crystal & symmetry & theory & formation energy [eV/atom] \\
\hline
SnInIrCa & Cmc2$_{1}$, No. 36 & DFT-r2SCAN & -0.61 \\
Ti4FeZn3 & P4/mmm & DFT-r2SCAN & -0.24 \\
PuZnCsCl$_{6}$ & P312, No. 149 & r2SCAN+rVV10 & -2.07 \\
AgZr$_{4}$Mg & P4/mmm, No. 123 & DFT-r2SCAN & -0.04 \\
In2SnS & I-42d & r2SCAN+rVV10 & -0.28 \\
CaAl2Cl8 & I41/acd & r2SCAN+rVV10 & -2.11 \\
Hg$_{2}$MgF$_{6}$ & P4$_{2}$/mnm, No. 136 & DFT-r2SCAN & -2.30 \\
NiTi$_{4}$Ge$_{3}$ & I4/mcm, No. 140 & DFT-r2SCAN & -0.64 \\
Mg2Pd2Pt4P & I4/mmm & DFT-r2SCAN & -0.65 \\
PdGeSe & Pca2$_{1}$, No. 29 & DFT-r2SCAN & -0.44 \\
La2IrZnC & P4/mmm & DFT-r2SCAN & -0.49 \\
Sc5Ru6Sb & Immm & DFT-r2SCAN & -0.60 \\
BaZnCm$_{2}$S$_{5}$ & I4/mcm, No. 140 & DFT-r2SCAN & -2.02 \\
Zn$_{3}$RbCs$_{4}$F$_{12}$ & Im-3m, No. 229 & DFT-r2SCAN & -2.69 \\
ZrNi2Zn3 & P6/mmm & DFT-r2SCAN & -0.36 \\
InRh$_{3}$ & I4/mmm, No. 139 & DFT-r2SCAN & -0.21 \\